Q: What does revPBE give for MnFe$_7$B$_4$ (Cmm2)?
A: The calculated electronic band gap is 0.00 eV.

Task: estimate the LAK result for TiRu$_3$CN$_3$ (P3m1) (using the TiMo$_3$CN$_3$ cell parameters).
Answer: mean density of states in a window of roughly ±0.2 eV centred on E$_F$ 0.549 states/eV per atom, spin polarization P close to the Fermi level -1.72 % and largest single-site spin moment (m$_{max}$) 0.917 μ_B

Task: estimate the MACE-MPA-0+D3(BJ) (machine-learned potential) result for CdZnTe2 (Cm) (-1.5% biaxial strain in the (001) plane).
Answer: atomic volume 31.3 Å³ per atom

Task: estimate the PET-MAD-S 1.6 (machine-learned potential) result for TaSnSi8C10 (R3m).
Answer: Hill shear modulus 144.1 GPa, modulus of elasticity (Hill average) 348.7 GPa, second-order elastic constant C$_{11}$ 411.9 GPa, second-order elastic constant C$_{12}$ 97.24 GPa, second-order elastic constant C$_{13}$ 76.49 GPa and second-order elastic constant C$_{33}$ 479.4 GPa

Task: estimate the SCAN result for InGaS3 (R3c) (remark: doubtful: it includes the strain energy of another functional's geometry).
Answer: E$_f$ -0.64 eV atom⁻¹

Q: What does DFT-LDA give for MgBe$_2$As$_2$ (P$\bar{3}$m1)?
A: The Hill shear modulus is 50.06 GPa, the modulus of elasticity (Hill average) is 125.5 GPa, the second-order elastic constant C$_{11}$ is 180.8 GPa, the second-order elastic constant C$_{12}$ is 45.80 GPa and the second-order elastic constant C$_{13}$ is 36.15 GPa.

Q: What does r2SCAN meta-GGA give for Hf$_4$CN$_3$ (Pm$\bar{3}$m) (+0.5% (001) biaxial strain)?
A: The mean density of states in a window of roughly ±0.2 eV centred on E$_F$ is 0.260 states/eV per atom, the E(ε) − E(0) is 1.081 meV/atom and the average in-plane stress (σ$_{xx}$ + σ$_{yy}$)/2 (tensile > 0) is 3.262 GPa.

Task: estimate the PBE+D3(BJ) result for WMoS$_2$Se$_2$ (P3m1).
Answer: atomic volume 18.5 Å³ per atom

Q: What does DFT (PBEsol) give for ordered Sn$_{0.25}$Ge$_{0.75}$ (P3m1) ([1$\bar{1}$00]–[11$\bar{2}$0] shear strain: +4.5%)?
A: The E(ε) − E(0) is 5.336 meV/atom and the shear stress σ$_s$ is 1.562 GPa.

Task: estimate the RPBE result for NaCl-type lanthanum phosphide (+1.2% (001) biaxial strain).
Answer: softest optical mode frequency at q = 0 (negative if unstable) 135.2 1/cm

Task: estimate the DFT (PBEsol) result for CaBe$_2$Sb$_2$ (P$\bar{3}$m1).
Answer: E$_f$ -0.29 eV atom⁻¹

Task: estimate the r2SCAN+rVV10 result for Hf3ZrO8 (Pmm2) (+1.5% biaxial strain in the (010) plane).
Answer: atomic volume 11.2 Å³ per atom

Q: What does DFT (PBEsol) give for ZrS2 (P42/nmc)?
A: The softest optical mode frequency at q = 0 (negative if unstable) is -47.79 1/cm.

Task: estimate the HSEsol result for a 2D form of vanadium diselenide.
Answer: largest single-site spin moment (m$_{max}$) 1.364 μ_B

Task: estimate the optB88-vdW result for ordered Sn$_{0.5}$Si$_{0.5}$O$_2$ (P$\bar{4}$2$_1$m) (using the SnGeO$_4$ cell parameters).
Answer: average electron effective mass 0.23 m0

Task: estimate the DFT-LDA result for ordered TiSi$_{0.5}$Ge$_{0.5}$ (Pmmm) (remark: without LO-TO splitting).
Answer: highest-frequency Γ mode without LO–TO splitting 375 1/cm

Task: estimate the rSCAN result for RhCuAl$_4$ (I422) ([110] axis strained uniaxially by -2%).
Answer: mean density of states in a window of roughly ±0.2 eV centred on E$_F$ 0.361 states/eV per atom

Q: What does MACE-MPA-0 (machine-learned potential) give for molybdenum diphosphide (C2/m) ([010]–[001] shear strain: +1.12%)?
A: The E(ε) − E(0) is 0.567 meV/atom and the shear stress σ$_s$ is 1.096 GPa.

Task: estimate the DFT (PBE) result for a 2D form of TiSnSe$_2$S$_2$.
Answer: avg. NN distance r$_{NN}$ 2.520 Å, separation of the outermost nuclei along the surface normal 3.019 Å, a 3.589 Å, length of lattice vector b 6.502 Å and mean bond length between the Ti site and its 6 nearest neighbours 2.536 Å

Q: What does HSE06@PBE give for CuAu-ordered Al$_{0.5}$In$_{0.5}$As (P$\bar{4}$m2) (+2.4% (001) biaxial strain)?
A: The calculated lowest direct band-gap energy E$_{dir}$ is 1.308 eV.

Q: What does PET-OMat-S (machine-learned potential) give for NiAuAgPb (R$\bar{3}$m) (at 5 GPa)?
A: The atomic volume is 17.4 Å³ per atom.

Task: estimate the DFT-LDA result for CuAu-ordered Ga$_{0.5}$Al$_{0.5}$As (P$\bar{4}$m2).
Answer: calculated lowest direct band-gap energy E$_{dir}$ 1.052 eV

Task: estimate the DFT (PBE) result for MgZn$_2$O$_3$ (Imm2) ([010] axis strained uniaxially by -1%).
Answer: maximum distance from Mg to its first-shell neighbors 1.983 Å and avg. transverse strain ε$_T$ 0.342 %

Q: What does MACE-MPA-0 (machine-learned potential) give for Fe$_3$Co$_6$GeSi$_2$ (P$\bar{3}$m1)?
A: The Hill shear modulus is 77.86 GPa, the modulus of elasticity (Hill average) is 209.7 GPa, the second-order elastic constant C$_{11}$ is 383.3 GPa, the second-order elastic constant C$_{12}$ is 169.0 GPa, the second-order elastic constant C$_{13}$ is 132.0 GPa and the second-order elastic constant C$_{33}$ is 423.5 GPa.

Q: What does PBE+D3(BJ) give for ordered SnS$_{1.5}$Se$_{0.5}$ (Cm) (at 3 GPa)?
A: The calculated electronic band gap is 0.53 eV.

Q: What does DFT (PBE) give for VMoH (Cm) (on the lattice of TiMoH)?
A: The mean density of states in a window of roughly ±0.2 eV centred on E$_F$ is 0.551 states/eV per atom and the average Fermi velocity is 3.973 10⁵ m/s.

Q: What does DFT (PBE) give for Zn$_6$SeS$_2$Te$_3$ (P31m)?
A: The atomic volume is 25.3 Å³ per atom.

Task: estimate the DFT (PBEsol) result for ScIn2AlO6 (R3).
Answer: atomic volume 11.3 Å³ per atom

Q: What does DFT (PBEsol) give for Ba$_2$PbAs$_2$ (Cmc2$_1$)?
A: The calculated electronic band gap is 0.16 eV.

Task: estimate the HSE06 hybrid DFT result for a 2D form of indium monosulfide (+1.6% in-plane biaxial strain).
Answer: conduction band minimum below the vacuum level 4.20 eV

Task: estimate the DFT (PBEsol) result for Sr$_2$HfTiO$_6$ (P4/mmm) ([100] axis strained uniaxially by +0.5%).
Answer: atomic volume 12.8 Å³ per atom

Task: estimate the GLLB-SC result for Cs2NaAlCl6 (Fm-3m) (-3% biaxial strain in the (001) plane) (remark: doubtful).
Answer: hole conductivity effective mass (directional harmonic mean) 1.701 m0